Simulation summary

formula; case; theory; remark; quadrupole coupling constant C_Q of ¹¹⁵In [MHz]
amorphous InGaZnO4 of low density (5.53 g/cm³); "In atom (bonded to 5 O; 3.30 Å from the defect) at an O vacancy (charge 0; the missing O was bonded to 2 Ga and 3 Zn; nearest metals Zn at 1.7 Å, Ga at 1.7 Å, Ga at 2.3 Å, Zn at 2.4 Å and Zn at 2.5 Å)"; HSE06 on r2SCAN geometries; "such values missed their lab check, which had only other elements; a learned potential made the glass"; 172